We ran optB86b-vdW on r2SCAN geometries on vacancy-mediated Y diffusion in ScAl (Pm-3m) (replacing scandium, with a scandium-site vacancy as its partner) (remark: not checked against measurements; the whole cell distorts, so it may depend on the cell's size; an upper bound; activation energies built on it missed their lab check) and found that its migration barrier in all three dimensions is 1.60 eV and its E_saddle,max (solute hops) − E_min (solute–vacancy pair) is 1.36 eV.